The neutral hafnium vacancy in hafnium nitride in Fm-3m (with pure hafnium as the reservoir for the removed atom) was studied in RPBE on rescaled r2SCAN geometries (remark: not checked against measurements), where its formation energy equals 1.08 eV.
a slab model of the monoclinic HfO2 (011) surface (P21/c, free-standing, 8 cation layers) (lateral cell dimensions optimized, as-cut areas used, no adsorbates) was studied in PBEsol on r2SCAN+rVV10 geometries (remark: not checked against measurements), where its surface energy (mean of both faces) equals 1.61 J/m2, its energy relative to the bulk monoclinic (P21/c) phase equals 468.8 meV per cation and its magnitude of the difference between its faces' vacuum levels equals 0.01 eV.